First-principles data

Ag4B4TeSSe6 [P1] by M08-HX → median energy of optical excitations 8.021 eV
V4Cr5 [I4/mmm] by HSEsol → near-Fermi-level density of states (DOS, window half-width ≈ 0.2 eV) 0.581 states/eV per atom
CuC3NH4I [#2], two-dimensional structure, number of layers: 1 by r2SCAN+D3(BJ) → EA 3.5 eV
(001) SrMg2Pt surface [#63], thickness t = 16.2 Å by vdW-DF-C09 (remark: doubtful: it includes the strain energy of another functional's geometry) → surface energy γ 1.0 J/m²
(010) Ca5MnP4 surface [#8], thickness t = 8.1 Å by HSE12s (remark: not the ground state) → net magnetization 0.4 μB/atom
VPt6Pd [#123] by HSE06 → near-Fermi-level density of states (DOS, window half-width ≈ 0.4 eV) 0.722 states/eV per atom
Y4SiPTe2 [#10], substitutional As on the Si site, 1 out of 4 by LDA (remark: doubtful: it includes the strain energy of another functional's geometry) → substitutional energy -1.7 eV
Ga4TeSeS2 [#6], two-dimensional structure, number of layers: 1 by HISS → calculated VBM–CBM gap 2.6 eV
HfIrCoAl [#216] by PET-OMat-S (machine-learned potential) → heat of formation -0.8 eV atom⁻¹
Ru2B3C [#42] by PBEsol → cell volume per atom 9 Å^3/atom
(001) CrAl8 surface [#139], thickness t = 3.9 Å by PBEsol → calculated VBM–CBM gap 0.0 eV
(11-20) CuSnSb surface [#156], thickness t = 10.1 Å by PBEsol → mean nearest-neighbour distance 2.598 Å, film thickness (nucleus to nucleus) 9.274 Å, shortest interatomic distance 2.513 Å
Hf4PtGa3 [#25] by r2SCAN → cell length a 3.832 Å, unit cell dimension b 3.834 Å, unit-cell parameter c 10.17 Å
(100) VBiO3 surface [#62], thickness t = 5.6 Å by HSE12 (remark: doubtful: this k-mesh is coarse for a metal) → ionization potential (IP) 4.2 eV
Hf2Nb2CN3 [P2/m] by HSE06 → near-Fermi-level density of states (DOS, window half-width ≈ 0.2 eV) 0.322 states/eV per atom
ordered Sn0.25Si0.25Ge0.5 [#21] by RS-DDH → calculated maximum gap around the Fermi energy 0.621 eV, calculated E_LUMO − E_HOMO 0.621 eV